Within PBEsol (partly with r²SCAN force constants) + T-matrix and Boltzmann transport, interstitial Mg in C [Fd-3m] (neutral, 1e20 defects/cm³) (remark: the same calculation in r2SCAN missed its lab check; from a small supercell, whose images affect the defect strongly) is found to have a mean phonon-defect scattering rate from the force-constant change alone (4 THz) of 1.9 ns⁻¹, a mean phonon-defect scattering rate from the force-constant change alone (6 THz) of 13 ns⁻¹, a mean phonon-defect scattering rate from the force-constant change alone (8 THz) of 66 ns⁻¹, a mean phonon-defect scattering rate from the force-constant change alone (12 THz) of 270 ns⁻¹, a mean phonon-defect scattering rate from the force-constant change alone (16 THz) of 250 ns⁻¹ and a mean phonon-defect scattering rate from the force-constant change alone (24 THz) of 210 ns⁻¹.
the reaction Al(N(CH3)2)(CH3)2* → Al(N(CH3)2)(CH3)* + CH3* on Al/Sc-terminated Al3Sc(111) was studied in rev-vdW-DF2 (remark: this method puts whole depositions too far uphill), where its reaction energy (each species adsorbed separately) equals -0.11 eV.
A C atom (in a molecule with no bond to the surface; bonded to 2 H, O and C; one of 4 alike) of intact adsorbed Si(OEt)4 on amorphous SiO2 surface at a coverage of 4.1 OH per nm² (adsorbate coverage of 0.69 per nm²) was studied in PBEsol ΔSCF on r²SCAN+rVV10 geometries (remark: its lab check passed, but had no case like this; one small patch, and a learned potential made the glass; the surface is metastable, as it has a lower form), where its core-level C 1s binding energy (from the vacuum level of the adsorbate-free surface, calibrated to one measured line) equals 292.16 eV.
rock-salt scandium bismuthide [Fm-3m, #225] (crystal structure from r2SCAN) was studied in r2SCAN (remark: without dispersion, so weakly bound layers or chains may lie too far apart), where its product ρλ of resistivity and mean free path (constant mean free path) equals 53.5 ×10⁻¹⁶ Ω m².